Computed values

crystal & space group & case & experiment & functional & remark & theoretical band gap [eV] \\
\hline
Ag-Ga compound Ag$_8$Ga & I4/mmm, tetragonal & - & - & AM05 & - & 0.00 \\
aluminum hafnium niobium oxide (AlHf$_2$NbO$_8$) & I-4m2, tetragonal & -1.6% (001) biaxial strain & - & DFT (LDA) & - & 2.36 \\
Pd-Cu-Zn compound PdCu$_2$Zn$_2$ & R-3m, rhombohedral & in the PdAu$_2$Zn$_2$ lattice & - & DFT-HSE06 & - & 0.00 \\
tin sulfide (Sn$_3$S) & P6$_3$22, hexagonal & - & - & DFT-HSE06 & - & 0.00 \\
indium manganese nickel selenide (InMn$_4$NiSe$_8$) & F-43m, cubic & - & - & DFT-r2SCAN & doubtful & 0.00 \\
C$_{10}$H$_6$O$_6$ & C2/c, monoclinic & 0.5 GPa & - & HSE06+D3(BJ) & - & 3.22 \\
Ta2O5 & Cmmm & +3.6% shear strain between [001] and [100] & unstrained Ta2O5 (phase not stated): band gap 4.0 eV & DSH & - & 4.67 \\
strontium copper oxide (Sr$_2$Cu$_3$O$_5$) & Immm, orthorhombic & - & - & DFT-PBEsol & - & 0.00 \\
potassium barium bismuth oxide (KBa$_2$BiO$_5$) & Immm, orthorhombic & -1.5% (010) biaxial strain & - & DFT-HSE06 & - & 3.21 \\
lutetium silver molybdenum oxide (LuAgMo$_2$O$_8$) & P-3m1, trigonal & - & LuAgMo2O8 (scheelite-type, I41/a): band gap 3.08 eV & DFT-r2SCAN & - & 3.50 \\
AgPSe & Pnma, orthorhombic & (001) in-plane biaxial strain of +1.6%, no out-of-plane cell relaxation & - & DFT-PBEsol & - & 0.00 \\
Al$_3$As$_3$BiIn & Amm2, orthorhombic & - & - & AK13 & - & 0.97 \\
TiAu4Zn3 & I41/amd & - & - & DFT (LDA) & - & 0.00 \\
chromium nickel germanide (CrNiGe) & P6$_3$/mmc, hexagonal & - & - & DFT (LDA) & not the ground state & 0.00 \\
B1 BrK & - & +3% axial strain in the [111] direction & unstrained BrK (Fm-3m): band gap 7.6 eV & DFT-HSE06 & - & 5.48 \\
6H-CSi & - & applied [1-100]–[11-20] shear of +2.25% & unstrained CSi (6H, P63mc): band gap 3.03 eV & SCAN & - & 2.17 \\
Hf-Mn-Rh compound Hf$_2$MnRh & P4/mmm, tetragonal & - & - & DFT-HSE06 & - & 0.00 \\
MnNbSe3 & P21/m & - & - & PBEsol+DMFT & - & 0.00 \\
V-W-Mo-Pd compound VWMoPd & P4mm, tetragonal & P4mm ordered phase, 43% dissimilar pairs & - & r2SCAN+SOC & - & 0.00 \\
Al$_5$As$_4$In$_2$P$_3$ & R3m, rhombohedral & 2 GPa & - & DFT-r2SCAN & - & 1.07 \\
tungsten carbide (W$_3$C) & Pnma, orthorhombic & in the Cr$_3$C lattice & - & r2SCAN+rVV10 & - & 0.00 \\
ordered In$_{0.5}$Al$_{0.5}$Se & I-42d, tetragonal & - & - & evGW0@r2SCAN & - & 2.37 \\
manganese nitride (Mn$_2$N) & Pnnm, orthorhombic & +1% (001) biaxial strain & - & MS2 & - & 0.00 \\
sodium aluminum gallium sulfide (Na$_2$AlGaS$_4$) & C2, monoclinic & - & - & DD-r2SCANH & - & 4.72 \\
AsKO$_3$ & Immm, orthorhombic & - & - & DFT-HSE06 & - & 5.17 \\
Cd3Be2STe4 & Cm & +3% shear strain between [010] and [100] & - & DFT-HSE06 & - & 1.98 \\
nickel telluride (Ni$_2$Te) & Cmcm, orthorhombic & - & - & rVV10 & - & 0.00 \\
GaB2As3 & P63mc & +0.5% biaxial strain in the (0001) plane & - & DFT-PBEsol & - & 0.00 \\
C$_3$H$_9$ClSi & P2$_1$/m, monoclinic & - & - & HSE06+D3 & - & 7.24 \\
Cu$_4$GeSiTe$_6$ & Cm, monoclinic & -1.6% (100) biaxial strain & - & DFT-HSE06 & - & 0.00 \\
barium strontium yttrium oxide (BaSr$_3$Y$_2$O$_6$) & C2, monoclinic & - & - & DFT-HSE06 & - & 0.00 \\
Nb-Sn compound Nb$_{10}$Sn$_7$ & P-31m, trigonal & in the Nb$_{10}$Pb$_7$ lattice & - & r2SCAN+SOC & - & 0.00 \\